KSn2 [P63/mmc], r2SCAN structure / LAK / product ρλ of resistivity and mean free path (constant mean free path, along a): 16.3 ×10⁻¹⁶ Ω m² / product ρλ of resistivity and mean free path (constant mean free path, along c): 18.2 ×10⁻¹⁶ Ω m² / product ρλ of resistivity and mean free path (constant mean free path, from the conductivity's mean over directions): 16.9 ×10⁻¹⁶ Ω m²
gas-phase reaction PF4 → PF3 + F / ωB97M-V//PBE0-D3(BJ) / bond dissociation enthalpy at 298 K: 225.2 kJ/mol / Gibbs energy of reaction at 298 K and 1 bar: 187 kJ/mol / Gibbs energy of reaction at 500 K and 1 bar: 160 kJ/mol / Gibbs energy of reaction at 700 K and 1 bar: 134 kJ/mol
the gas-phase dissociation NEtMe → MeN=CH2 + CH3, parent molecule: ethylmethylaminyl radical / r2SCAN-D4//ωB97X-D3(BJ) (remark: not checked against measurements) / bond dissociation energy at 0 K: 1.06 eV
methylated amorphous SiO2 (a model of SiOCH), with 2.8 Si-CH3 and 1.4 OH per nm², reaction C-H* + RuO4 → C-(RuO4·H)* at a full inhibitor layer of pivalic acid (bound by tBuCOOH + OH* → C5H9O2* + H2O; 0.7 per nm²), 1.45 nm² cell, gas at 10 Pa / transition-state theory on HSE06-D3(BJ)//r2SCAN+rVV10 (remark: not checked against measurements; one patch of a glass that a learned potential made; the slab may have a lower form; with estimated vibrations) / log10 of the net rate per site in s⁻¹, ignoring competing reactions (150 °C): -8.6 / log10 of the net rate per site in s⁻¹, ignoring competing reactions (250 °C): -6.9 / log10 of the net rate per site in s⁻¹, ignoring competing reactions (350 °C): -5.7
the reaction CH3C(CH2)NC(CH3)NC(CH2)CH2* + O* → CH3C(CH)NC(CH3)NC(CH2)CH2* + OH* on Cu(111) / harmonic transition-state theory on r2SCAN+rVV10//rev-vdW-DF2 (remark: the same calculation in rev-vdW-DF2 missed its lab check on barriers) / log10 of the forward rate constant in s⁻¹ (200 °C, per site at unit coverages): 5.7 / log10 of the forward rate constant in s⁻¹ (300 °C, per site at unit coverages): 6.9 / log10 of the forward rate constant in s⁻¹ (400 °C, per site at unit coverages): 7.8 / log10 of the backward rate constant in s⁻¹ (300 °C, per site at unit coverages): 4.8
the reaction Ta(N(CH3)2)3(NH3)* → Ta(N(CH3)2)3(NH2)* + H* on N-terminated ε-TaN(10-11) / r2SCAN+rVV10//rev-vdW-DF2 (remark: this method puts whole depositions too far uphill) / reaction energy (each species adsorbed separately): -1.84 eV
amorphous In-Ga-Zn oxide (In:Ga:Zn = 5:1:3), O atom (neighbours Ga at 1.85 Å (which has 4 O), Zn at 2.00 Å (4 O), In at 2.11 Å (6 O); 2.42 Å from the defect) at interstitial H (charge 0; as H on metal; nearest metals Zn at 1.7 Å, In at 2.2 Å, Zn at 2.6 Å, Ga at 3.0 Å and Ga at 3.2 Å) / HSE06 on r2SCAN geometries (remark: a learned potential made the glass; the structure isn't a minimum in HSE06; this form is never the stable one in HSE06) / isotropic ¹⁷O hyperfine coupling: -32.0 MHz / principal ¹⁷O hyperfine value (smallest in size): -11.5 MHz / principal ¹⁷O hyperfine value (middle in size): -12.1 MHz / principal ¹⁷O hyperfine value (largest in size): -72.6 MHz
ligand-exchange pathway from InF$_{3}$ + Si$_{2}$H$_{6}$ to InHF$_{2}$ + SiH$_{3}$SiH$_{2}$F in the gas phase / ωB97X-D3(BJ) / activation entropy at 298 K and 1 bar (from separated reactants, singlet path): -147.5 J/(mol K) / zero-point contribution to the activation enthalpy (from separated reactants, singlet path): 3.4 kJ/mol
NiAl(110)/H/NiAl(110) sandwich (CsCl-type NiAl, 6.9 H atoms per nm²), stack order bottom → top, close-packed rows ∥ / DFT (r2SCAN) (remark: an idealized interface; a lower structure may exist) / net Bader charge per area of the H: -3.6 e/nm²
a-InGaZnO (In:Ga:Zn = 2:1:3), O atom (bonded to 3 In and 1 Ga; to 2 In and 1 Ga without the defect; 3.64 Å from the defect) at an O vacancy holding one H (charge -1; as H on metal; the missing O was bonded to 1 In, 2 Ga and 1 Zn; nearest metals Ga at 1.3 Å, In at 1.7 Å, Zn at 2.7 Å, Ga at 3.1 Å and Zn at 3.3 Å) / LAK on r2SCAN geometries (remark: such values missed their lab check; a learned potential made the glass; metals trap two of the electrons, and in HSE06 such forms are almost never as stable as charge +1) / quadrupole coupling C_Q of ¹⁷O: -2.34 MHz
α-quartz GeO2 [P3121], B on O's site / DD-RSH-CAM (remark: a charge may not be stable; a further charge may be stable) / lowest stable charge: -3 e
α-Al$_{2}$O$_{3}$ [R-3c], C dopant on an Al site next to a vacancy on the Al sublattice (C$_\text{Al}$–V$_\text{Al}$), charge +1, spin 3/2, about C1 symmetry, nucleus: O with 3 Al at 1.87 to 1.94 Å, 5.13 Å from the atom with the most spin, mean of 2 alike / PBEsol on HSE06 geometries (remark: a state with opposed spins is lower; the ground state is unsure) / isotropic ¹⁷O hyperfine coupling a: -8.27 MHz / axial ¹⁷O hyperfine coupling b (A∥ = a + 2b): -28.8 MHz / quadrupole coupling eQVzz/h of ¹⁷O: -8.22 MHz / net spin on the atom (in its Voronoi cell): 0.563 electrons